Compound; Symmetry; Case; Functional; Result
monoclinic hafnium oxide; #14; Bi substitutional on Hf; DD-RSH-CAM; "closest bismuth–oxygen distance, charge state +1 2.05 Å; magnitude of the Bi displacement from its lattice site for defect charge +1 0.03 Å; closest bismuth–oxygen distance, charge state -1 2.14 Å; magnitude of the Bi displacement from its lattice site for defect charge -1 0.09 Å"
corundum-type gallium oxide; -; Bi substitutional on Ga; DD-RSH-CAM; "closest bismuth–oxygen distance, charge state +2 2.01 Å; magnitude of the Bi displacement from its lattice site for defect charge +2 0.02 Å; closest bismuth–oxygen distance, charge state 0 2.18 Å; magnitude of the Bi displacement from its lattice site for defect charge 0 0.26 Å"